{"formula": "wurtzite GaN", "sg": "P63mc", "case": "interstitial Fe, charge +3, spin 5/2, about C3v symmetry, nucleus: Ga with 4 N at 1.88 to 2.06 Å and 1 Fe at 2.54 Å, 2.54 Å from the atom with the most spin, mean of 3 alike", "xc": "PBEsol on HSE06 geometries", "remark": "the isotropic part lacks core polarization", "A_iso(⁶⁹Ga) [MHz]": -3.33, "anisotropic part (A∥ − a_iso)/2 of the ⁶⁹Ga hyperfine interaction [MHz]": -0.76}